According to LDA, NbHfSr2O6 (P4/mmm, no. 123) (uniaxial [110] strain of +2.25%, laterally clamped) has an average nearest-neighbor distance ⟨dNN⟩ of 2.177 angstrom, a shortest center-to-vertex distance in the Sr coordination polyhedron of 2.847 angstrom and a longest Sr–X distance (X = first-shell neighbor) of 2.880 angstrom.
According to PBE, Ni2Sc2N3Br3 (P-6m2, no. 187) (lattice fixed to that of Sc2Ni2N3Cl3) has an average nearest-neighbor distance ⟨dNN⟩ of 2.137 angstrom and a mean radius of the first coordination shell around the bromine site of 2.527 angstrom.
According to LDA, AlRu2Nb (P4/mmm, no. 123) (+4.5% shear, axes [110] and [001]) has an average nearest-neighbor distance ⟨dNN⟩ of 2.571 angstrom, a shortest center-to-vertex distance in the Al coordination polyhedron of 2.560 angstrom and a longest Al–X distance (X = first-shell neighbor) of 2.669 angstrom.
According to PBE, TiZrO4 (I4_1/amd, no. 141) (biaxially strained by +1.5% in the (100) plane, cell otherwise fixed) has an average nearest-neighbor distance ⟨dNN⟩ of 1.876 angstrom, a shortest center-to-vertex distance in the Ti coordination polyhedron of 1.821 angstrom and a longest Ti–X distance (X = first-shell neighbor) of 1.831 angstrom.
According to r2SCAN, Al3InN4 (Cm) (+1.5% uniaxial strain along [010], other dimensions held) has an average nearest-neighbor distance ⟨dNN⟩ of 1.926 angstrom, a shortest center-to-vertex distance in the In coordination polyhedron of 2.089 angstrom and a longest In–X distance (X = first-shell neighbor) of 2.131 angstrom.
At the PBEsol level, a sheet of MoSe2 (on the lattice of MoS2) shows an average nearest-neighbor distance ⟨dNN⟩ of 2.494 angstrom, a separation of the outermost nuclei along the surface normal of 3.426 angstrom and a mean bond length between the Se site and its 3 nearest neighbours of 2.494 angstrom.
According to PBEsol, TaCrS4 (Cmmm, no. 65) (uniaxial [010] strain of +1.5%, laterally clamped) has an average nearest-neighbor distance ⟨dNN⟩ of 2.354 angstrom, a shortest center-to-vertex distance in the Cr coordination polyhedron of 2.293 angstrom and a longest Cr–X distance (X = first-shell neighbor) of 2.418 angstrom.
According to r2SCAN, Ga3As2Sb (I-4m2, no. 119) (lattice fixed to that of Al3As2Sb) has an average nearest-neighbor distance ⟨dNN⟩ of 2.512 angstrom and a mean bond length between the Ga site and its 4 nearest neighbours of 2.533 angstrom.
At the PBEsol level, CsBSe3 (P21/c) (-3% uniaxial strain along [010], other dimensions held) shows an average nearest-neighbor distance ⟨dNN⟩ of 2.348 angstrom, a shortest center-to-vertex distance in the Cs coordination polyhedron of 3.545 angstrom and a longest Cs–X distance (X = first-shell neighbor) of 3.942 angstrom.
At the PBE level, a sheet of In3GaS4 shows an average nearest-neighbor distance ⟨dNN⟩ of 2.474 angstrom, a separation of the outermost nuclei along the surface normal of 5.176 angstrom, a cell parameter a of 3.837 angstrom, a b-axis length of 6.667 angstrom and a mean bond length between the S site and its 3 nearest neighbours of 2.506 angstrom.
At the PBEsol level, CsGeI2Br (Pmmm) (+1.6% biaxial strain in the (001) plane, other dimensions held) shows an average nearest-neighbor distance ⟨dNN⟩ of 3.109 angstrom, a shortest center-to-vertex distance in the I coordination polyhedron of 3.010 angstrom and a longest I–X distance (X = first-shell neighbor) of 3.010 angstrom.
According to r2SCAN, Nb2Ta2AsP3 (C2, no. 5) (uniaxial [100] strain of +2%, laterally clamped) has an average nearest-neighbor distance ⟨dNN⟩ of 2.546 angstrom, a shortest center-to-vertex distance in the P coordination polyhedron of 2.535 angstrom and a longest P–X distance (X = first-shell neighbor) of 2.613 angstrom.
At the PBEsol level, dhcp Au (remark: doubtful) shows an average nearest-neighbor distance ⟨dNN⟩ of 2.888 angstrom and a mean bond length between the Au site and its 12 nearest neighbours of 2.903 angstrom.
According to PBE+D3(BJ), Te-I (-1% [1-100] uniaxial strain) (remark: doubtful) has an average nearest-neighbor distance ⟨dNN⟩ of 2.915 angstrom, a shortest center-to-vertex distance in the Te coordination polyhedron of 2.915 angstrom and a longest Te–X distance (X = first-shell neighbor) of 2.918 angstrom.
According to PBEsol, anatase TiO2 (I4_1/amd, no. 141) (uniaxial [110] strain of +2%, laterally clamped) has an average nearest-neighbor distance ⟨dNN⟩ of 1.945 angstrom, a shortest center-to-vertex distance in the O coordination polyhedron of 1.945 angstrom and a longest O–X distance (X = first-shell neighbor) of 1.981 angstrom.
At the PBEsol level, a freestanding sheet of GeS (biaxial strain ε∥ = +1.5%) shows an average nearest-neighbor distance ⟨dNN⟩ of 2.372 angstrom, a separation of the outermost nuclei along the surface normal of 2.421 angstrom, a shortest center-to-vertex distance in the S coordination polyhedron of 2.372 angstrom and a longest S–X distance (X = first-shell neighbor) of 2.517 angstrom.
At the r2SCAN level, FeCaSi2O6 (C2/c, no. 15) (uniaxial [001] strain of -2.25%, laterally clamped) shows an average nearest-neighbor distance ⟨dNN⟩ of 1.730 angstrom, a shortest center-to-vertex distance in the Si coordination polyhedron of 1.588 angstrom and a longest Si–X distance (X = first-shell neighbor) of 1.679 angstrom.
At the PBEsol level, a freestanding sheet of CrCl3 (biaxial strain ε∥ = -1.5%) shows an average nearest-neighbor distance ⟨dNN⟩ of 2.314 angstrom, a separation of the outermost nuclei along the surface normal of 2.666 angstrom, a shortest center-to-vertex distance in the Cl coordination polyhedron of 2.314 angstrom and a longest Cl–X distance (X = first-shell neighbor) of 2.314 angstrom.
At the PBEsol level, B8 BaO (uniaxial [1-100] strain of -2.4%, laterally clamped) shows an average nearest-neighbor distance ⟨dNN⟩ of 2.671 angstrom, a shortest center-to-vertex distance in the Ba coordination polyhedron of 2.671 angstrom and a longest Ba–X distance (X = first-shell neighbor) of 2.700 angstrom.
According to LDA, Ga2SbAs (P-4m2) (+1.12% shear strain between [100] and [001]) has an average nearest-neighbor distance ⟨dNN⟩ of 2.516 angstrom, a shortest center-to-vertex distance in the As coordination polyhedron of 2.466 angstrom and a longest As–X distance (X = first-shell neighbor) of 2.480 angstrom.
At the PBE level, Sn2Cu3Ni3 (Pmm2, no. 25) (uniaxial [001] strain of +3.6%, laterally clamped) shows an average nearest-neighbor distance ⟨dNN⟩ of 2.640 angstrom, a shortest center-to-vertex distance in the Ni coordination polyhedron of 2.597 angstrom and a longest Ni–X distance (X = first-shell neighbor) of 2.952 angstrom.
At the PBE level, Mg3CdZn2O6 (P3m1) (+1% uniaxial strain along [11-20], other dimensions held) shows an average nearest-neighbor distance ⟨dNN⟩ of 2.016 angstrom, a shortest center-to-vertex distance in the Cd coordination polyhedron of 2.166 angstrom and a longest Cd–X distance (X = first-shell neighbor) of 2.274 angstrom.
According to PBEsol, TaZrC2 (P4/mmm, no. 123) (+6.75% shear, axes [001] and [110]) has an average nearest-neighbor distance ⟨dNN⟩ of 2.266 angstrom, a shortest center-to-vertex distance in the C coordination polyhedron of 2.266 angstrom and a longest C–X distance (X = first-shell neighbor) of 2.279 angstrom.
At the PBEsol level, Cu4NH (P-43m, no. 215) (lattice fixed to that of Cu4NF) shows an average nearest-neighbor distance ⟨dNN⟩ of 1.842 angstrom and a mean bond length between the H site and its 4 nearest neighbours of 1.828 angstrom.
At the PBE+D3(BJ) level, GaS (P-6m2, no. 187) (lattice fixed to that of GaSe) shows an average nearest-neighbor distance ⟨dNN⟩ of 2.402 angstrom and a mean bond length between the S site and its 3 nearest neighbours of 2.402 angstrom.
At the PBE level, Bi2Y (Cmce, no. 64) (+5.4% shear, axes [001] and [100]) shows an average nearest-neighbor distance ⟨dNN⟩ of 3.188 angstrom, a shortest center-to-vertex distance in the Y coordination polyhedron of 3.232 angstrom and a longest Y–X distance (X = first-shell neighbor) of 3.505 angstrom.
At the PBE+D3(BJ) level, MoWSSe3 (P3m1, no. 156) (biaxially strained by -2.25% in the (0001) plane, cell otherwise fixed) shows an average nearest-neighbor distance ⟨dNN⟩ of 2.475 angstrom, a shortest center-to-vertex distance in the W coordination polyhedron of 2.403 angstrom and a longest W–X distance (X = first-shell neighbor) of 2.524 angstrom.
According to PBEsol, ScGaAl2O6 (R3) (+1.5% uniaxial strain along [0001], other dimensions held) has an average nearest-neighbor distance ⟨dNN⟩ of 1.907 angstrom, a shortest center-to-vertex distance in the Ga coordination polyhedron of 1.955 angstrom and a longest Ga–X distance (X = first-shell neighbor) of 2.081 angstrom.
At the PBE+D3(BJ) level, Sn2SSe3 (P3m1, no. 156) (lattice fixed to that of W2SSe3) shows an average nearest-neighbor distance ⟨dNN⟩ of 2.702 angstrom and a mean bond length between the Sn site and its 6 nearest neighbours of 2.795 angstrom.
According to PBEsol, GaLaTe2H2 (Pmm2, no. 25) (lattice fixed to that of YGaTe2H2) has an average nearest-neighbor distance ⟨dNN⟩ of 2.320 angstrom and a mean bond length between the La site and its 2 nearest neighbours of 2.138 angstrom.
At the PBEsol level, GeTiCSn (Pmm2, no. 25) (lattice fixed to that of GeSiCSn) shows an average nearest-neighbor distance ⟨dNN⟩ of 2.146 angstrom and a mean bond length between the Ti site and its 2 nearest neighbours of 1.952 angstrom.
According to PBE, tetragonal WO3 (P4/nmm, no. 129) (+3% shear, axes [001] and [110]) has an average nearest-neighbor distance ⟨dNN⟩ of 1.841 angstrom and a longest W–X distance (X = first-shell neighbor) of 1.915 angstrom.